DFT results

[LAK on r²SCAN geometries] amorphous In-Zn oxide (In:Zn = 1:5), Zn atom (bonded to 4 O; 2.46 Å from the defect) at interstitial H (charge -1; as a hydroxyl; nearest metals In at 2.3 Å, Zn at 2.4 Å, Zn at 2.5 Å, Zn at 2.5 Å and Zn at 2.6 Å) (remark: such values missed their lab check; a learned potential made the glass; metals trap two of the electrons, and in HSE06 such forms are almost never as stable as charge +1): quadrupole coupling C_Q of ⁶⁷Zn = -21.3 MHz